Q: What does rev-vdW-DF2 give for MoCl4* → MoCl3* + Cl* on Mo(321) precovered with 12.6 NH/nm² (1.11 nm² surface supercell) (remark: this method missed its lab check on clean surfaces' barriers; any barrier to entering the layer is left out)?
A: The Ea,app (from the gas-phase reactant) is -3.76 eV.

Q: What does r²SCAN+rVV10//rev-vdW-DF2 give for the decomposition of CH3CH2I* into CH2CH2I* and H* over Rh(111) with MeCp preadsorbed at 1.9 × 10¹⁴ cm⁻² (1.57 nm² surface supercell) (remark: the same calculation in rev-vdW-DF2 missed its lab check on clean surfaces' barriers; any barrier to entering the layer is left out; only an estimate, as no saddle converged; the slab's lower magnetic state isn't used; a reactant or product has no intact minimum; further bonds break past the saddle)?
A: The Ea,app (from the gas-phase reactant) is -0.46 eV.

Task: estimate the optB88-vdW//rev-vdW-DF2 result for the reaction Ru(acac)2(CO)2* → Ru(acac)2(CO)* + CO* on Ru(10-15) precovered with 4.1 CH3 per nm² (1.69 nm² cell, acac: acetylacetonate) (remark: the same calculation in rev-vdW-DF2 missed its lab check on clean surfaces' barriers; any barrier to entering the layer is left out).
Answer: Ea,app (from the gas-phase reactant) -2.46 eV